| crystal | case | theory | remark | result |
|---|---|---|---|---|
| Cl-covered Si(100)-p(2×1) with all dimers doubly occupied (one Cl per dimer Si) | C atom (in C13H17HfO; bonded to 3 C and Hf; one of 2 alike) of reacted Hf(MeCp)2Me(OMe) (split into C13H17ClHfO (with Cl from the slab, with no bond to the surface) and CH3 (on Si)), coverage 0.42 per nm² | PBEsol ΔSCF on r²SCAN+rVV10 geometries | its lab check passed, but had no case like this; other products may be lower | EB(C 1s) (adsorbate-free surface E_vac = 0, calibrated to one experimental line) 289.60 eV |
| the reaction Ni(CH2CHCH2)2(g) + 7 H2(g) → Ni(s) + 6 CH4(g) | - | rev-vdW-DF2 | this method missed its lab check, putting depositions too far uphill | electronic energy change of the reaction, ΔE -7.31 eV; ΔG at 200 °C with each gas at 1 bar -5.28 eV; ΔG at 300 °C with each gas at 1 bar -5.08 eV; ΔG at 400 °C with each gas at 1 bar -4.85 eV |